Task: estimate the MS0 result for Cd2Mg2SSeTe2 [Amm2].
Answer: formation energy -0.86 eV/atom